First-principles data

When W on C's site in 4H-SiC (P63mc) (4H polytype, hexagonal (h) C site, neutral, W relaxed off the site, like an interstitial beside a vacancy, averaged over directions) is calculated with HSE06 (partly with r²SCAN force constants) + T-matrix and Boltzmann transport (remark: the same calculation in r2SCAN missed its lab check; rough, as it's largely extrapolated to long waves; from a small supercell, whose images affect the defect strongly), the k_L (300 K, defect conc. 1e21 cm⁻³) is 31.3 W/m-K.